First-principles data

DFT (PBEsol) gives the band of the Ge-H stretch of GeH bonded to Ge and two Si (one mode per cell) at the reacting site after the step SiH2* → SiH* + H* (bridging neighbouring atoms of two dimers in one row (Ge and Ge)) on otherwise clean Si(001)-2×1, with its top layer of Ge (2.4 nm² cell) (remark: not checked against measurements; the product may have lower forms) an infrared intensity per cell for polarization perpendicular to the surface of 14 km/mol.

DFT (PBEsol) gives the band of the antisymmetric C-H stretch of CH3 bonded to Si (6 modes per cell) at the reacting site after the step SiMe3(NMe2) → SiMe3* + NMe2* on bare (110) facet of InP (1.5 nm² per periodic cell) (remark: not checked against measurements; the product may have lower forms; rough, from few k-points) a total in-plane IR intensity per cell (both components added) of 15 km/mol.

DFT (PBEsol) gives the band of the symmetric C-H stretch of CH3 bonded to C (4 modes per cell) at the reacting site after the step O-SiMe3* + [AlMe2(OiPr)]2 → O-Al2Me3(OiPr)2* + SiMe4 (earlier: SiMe3(NMe2) binds at O-H and loses NMe2 as HNMe2) on α-cristobalite SiO2(101) with 4.9 single silanols per nm² (1.6 nm² cell) (remark: not checked against measurements; the product may have lower forms) an infrared intensity per cell for polarization perpendicular to the surface of 9.1 km/mol.

r²SCAN+rVV10 gives the band of the Si-N stretch of NH2 bonded to Si (the lower in wavenumber of 2 such; 2 modes per cell) at the reacting site after the step N-H* + SiMe3(NMe2) → N-SiMe3* + HNMe2 on NH2/NH-terminated amorphous Si3N4 (4.3 NH2/nm², 4.3 NH/nm²) (1.2 nm² per periodic cell) (remark: not checked against measurements; one small patch, and a learned potential made the glass; the product may have lower forms) an infrared intensity per cell for polarization perpendicular to the surface of 5.3 km/mol.

DFT (PBEsol) gives the band of the symmetric Mo-C stretch of CH3 bonded to three Mo (one mode per cell) at the reacting site after the step OMe* → O* + CH3* (earlier: OMe is adsorbed alone) on Mo(110) with no preadsorbed species (1.1 nm² per periodic cell) (remark: not checked against measurements; the product may have lower forms) an infrared intensity per cell for polarization perpendicular to the surface of 0.2 km/mol.

r²SCAN+rVV10 gives the band of the O-H stretch of OH bonded to Ga (one mode per cell) at the reacting site after the step O-SiH2(NEt2)* + H2O → O-SiH2(OH)* + HNEt2 (earlier: SiH2(NEt2)2 binds at O-H and loses NEt2 as HNEt2) on amorphous InGaZnO4 surface with 6.9 OH groups per nm² (1.2 nm² per periodic cell) (remark: not checked against measurements; one small patch, and a learned potential made the glass; the product may have lower forms) an infrared intensity per cell for polarization perpendicular to the surface of 2.5 km/mol.

r²SCAN+rVV10 gives the band of the symmetric stretch of H bonded to B and Ru (the higher in wavenumber of 2 such; one mode per cell) at the reacting site after the step BH3 → BH2* + H* on Ru(0001) with no preadsorbed species (1.0 nm² per periodic cell) (remark: not checked against measurements; the product may have lower forms) an infrared intensity per cell for polarization perpendicular to the surface of 0.0 km/mol.

rev-vdW-DF2 predicts that the band of the Al-O stretch of OH bonded to two Al and Hf (mixed with the Hf-O stretch of OH bonded to Hf; one mode per cell) at the reacting site after the step O-HfCl3* + H2O → O-HfCl2(OH)* + HCl (earlier: HfCl4 binds at O-H and loses Cl as HCl) on hydroxylated α-Al2O3(0001) surface with 15.3 bridging OH groups per nm² (1.4 nm² per periodic cell) (remark: not checked against measurements; the product may have lower forms; less sure, as it couples to atoms that were held) has an infrared intensity per cell for polarization perpendicular to the surface of 4.1 km/mol.

DFT (PBEsol) predicts that the band of the Si-O stretch of O bonded to three Mg and Si (mixed with the symmetric Mg-O stretch of O bonded to three Mg and Si; one mode per cell) at the reacting site after the step O-H* + SiMe3(NMe2) → O-SiMe3* + HNMe2 on hydroxylated MgO(111), with 13.1 bridging OH per nm² (0.9 nm² cell) (remark: not checked against measurements; the product may have lower forms; rough, from few k-points) has a total in-plane IR intensity per cell (both components added) of 0.0 km/mol.

DFT (PBEsol) predicts that the band of the Ti-O stretch of OH bonded to Ti (the lower in wavenumber of 2 such; 3 modes per cell) on anatase TiO2(001) with a terminal OH density of 4.7 nm⁻² (1.3 nm² per periodic cell) (remark: not checked against measurements; the real surface's full reconstruction is left out) has an infrared intensity per cell for polarization perpendicular to the surface of 18 km/mol.

r²SCAN+rVV10 predicts that the band of the skeletal bend at Mo bonded to five F and three Rh (mixed with the Mo-F stretch of F bonded to Mo and Rh; the higher in wavenumber of 2 such; one mode per cell) at the reacting site after the step MoF6 → MoF5* + F* on Rh(111) with no preadsorbed species (1.0 nm² per periodic cell) (remark: not checked against measurements; the product may have lower forms) has an infrared intensity per cell for polarization perpendicular to the surface of 0.3 km/mol.

DFT (PBEsol) gives the band of the Ir-C stretch of CH3 bonded to Al and Ir (one mode per cell) at the reacting site before the step Cl* + AlMe2* → AlMe2Cl (earlier: AlMe2Cl monomer dissociates at its bond to Cl) on Ir(111) with no preadsorbed species (1.0 nm² per periodic cell) (remark: not checked against measurements) an infrared intensity per cell for polarization perpendicular to the surface of 0.6 km/mol.

DFT (PBEsol) gives the band of the Ga-O stretch of OH bonded to Ga (4 modes per cell) at the reacting site before the step O-H* + SiMe3(NMe2) → O-SiMe3* + HNMe2 on GaAs(110), with one OH on each top Ga and one H on each top As (1.4 nm² cell) (remark: not checked against measurements) an infrared intensity per cell for polarization perpendicular to the surface of 63 km/mol.